Simulation summary

a free-standing (101) film of 8 cation layers cut from polar orthorhombic (Pca21) Hf0.5Zr0.5O2, polar axis c, Hf and Zr in alternate planes, 1×2 cell, with 1 × (OH⁻ added on the positive face and H⁺ added on the negative face) per 74 Å² cell by r²SCAN+rVV10 (remark: not checked against measurements) => percentage change from bulk in the separation of cation layers 7 and 8 (labelled from the positively polarised face) -10.5 %
slab model of the orthorhombic Pca21 HfO2 (011) surface (free-standing, 8 cation layers), polar along c, 1 × (2 N in place of 3 O) on each face of the 37 Å² cell by r²SCAN+rVV10 (remark: not checked against measurements) => percentage change from bulk in the separation of cation layers 7 and 8 (labelled from the positively polarised face) -7.6 %
slab model of the orthorhombic Pca21 ZrO2 (011) surface (free-standing, 8 cation layers), c is the polar axis, NH on O sites at 1 per 38 Å² on each surface, faces assigned from the as-cleaved polarization by r²SCAN+rVV10 (remark: not checked against measurements; the film left that phase as it relaxed, and what it became depends on the search) => percentage change from bulk in the separation of cation layers 7 and 8 (labelled from the positively polarised face) -34.6 %